First-principles data

Compound; System; Functional; Remark; Result
initially bare Cu(111), after adsorbing 27.3 F per nm²; removal of one surface atom as Cu(g), 0.66 nm² cell; rev-vdW-DF2//r2SCAN+rVV10; "not checked against measurements; a rebuilt layer, which a real surface needn't reach; an upper bound; its electronic state is in doubt"; lowest-energy removal cost among the sites examined, any ligands taken off the surface 4.04 eV
Mo; substitutional Zr atom (ZrMo); PBEsol; this method missed its lab check; "ΔE_f at a hydrostatic volume change ΔV/V_0 = -1.5% 115 meV; ΔE_f at a hydrostatic volume change ΔV/V_0 = +1.5% -116 meV; strain-induced change in formation energy, (110) biaxial strain of -2% 167 meV; strain-induced change in formation energy, (110) biaxial strain of +2% -167 meV; change in defect formation energy at -1% strain under uniaxial stress along [100] 38 meV; change in defect formation energy at +1% strain under uniaxial stress along [100] -37 meV"
GaN (space group P6_3mc) doped with 6.1×10²⁰ cm⁻³ of Se replacing 1.39% of the N atoms; periodically repeated neutral dopants, lattice constants fixed at the undoped r2SCAN values, no SOC; TASK on r2SCAN geometries; not checked against measurements; n/N_D 1
S substituting for Ni at the Σ3 (112)[1-10] symmetric tilt grain boundary in CsCl-type NiAl; substituting on the most compressed Ni site, one solute atom per 0.80 nm²; r²SCAN; not checked against measurements; E_seg relative to a substitutional site in bulk NiAl (negative if bound) 0.21 eV
amorphous InGaZnO_x (In/Ga/Zn molar ratio 1/2/1); "O atom (bonded to 2 In, 1 Ga and 1 Zn; 3.50 Å from the defect) at an O vacancy holding one H (charge +1; as H on metal; the missing O was bonded to 2 In and 1 Ga; nearest metals In at 2.0 Å, In at 2.1 Å, Ga at 3.0 Å, In at 3.3 Å and Zn at 3.3 Å)"; r²SCAN; "not checked against measurements; a learned potential made the glass; without the cell's charged background, about 0.2 eV higher per unit of positive charge; with the core hole its sign may differ"; "O 1s binding energy shift in the initial-state approximation, relative to the O mean in the pristine film 0.03 eV; initial-state ΔBE(O 1s) vs. the same atom without the defect 0.02 eV"
amorphous InGaZnO_x (In/Ga/Zn molar ratio 3/1/2); "O atom (bonded to 1 In, 2 Ga and 1 Zn; 2.99 Å from the defect) at interstitial H (charge -1; as a hydroxyl; nearest metals Zn at 2.3 Å, Zn at 2.5 Å, In at 2.6 Å, In at 2.6 Å and In at 2.9 Å)"; r²SCAN; "such values missed their lab check; a learned potential made the glass; it may ionize in a larger cell; metals trap two of the electrons, and in HSE06 such forms are almost never as stable as charge +1; the sign means little, as η is near 1"; "electric quadrupole coupling constant C_Q of the O-17 nucleus -3.56 MHz; quadrupole asymmetry parameter η 0.90"
CH2OH* -> CHOH* + H* on PtSi(011) with Si termination, in the b < a < c setting; -; r2SCAN+rVV10//rev-vdW-DF2; "the same calculation in rev-vdW-DF2 missed its lab check; the barrier may be too low, as DFT didn't follow the whole path"; energy barrier for the surface reaction from the adsorbed initial state 1.36 eV
gas-phase reaction Sc(NHMe)3 → ScH(NHMe)2 + HN=CH2; -; CCSD(T)//PBE0-D3(BJ); "not checked against measurements; the saddle lies below the separated products"; one-step activation enthalpy at 298 K 124.3 kJ/mol